Calculated properties

compound	case	method	remark	initial-state adsorption energy ΔE_ads (negative if energetically favourable) [eV]	energy of reaction ΔE_r (reactants and products both separated) [eV]	reaction energy from separated reactants to separated products at the most favorable site found [eV]	net energy change for adsorption plus surface reaction, starting from separated reactants and excluding product desorption [eV]	desorption energy of the gaseous byproduct [eV]
α-cristobalite SiO2(101) surface with 4.9 single silanol groups/nm²	reaction La-O-H* + Ti(OMe)4 → La-O-Ti(OMe)3* + MeOH (next cycle's ligand exchange; following O-H* + LaCp3 → O-La(C5H5)2* + CpH and then O-La(C5H5)2* + H2O → O-La(C5H5)(OH)* + CpH and then O-La(C5H5)(OH)* + H2O → O-La(OH)2* + CpH; the grafted La is bonded to two O and two OH of the surface), 1.63 nm² cell	r²SCAN+rVV10	not checked against measurements; the starting surface has a lower form	-2.43	-1.14	-1.25	-1.89	0.75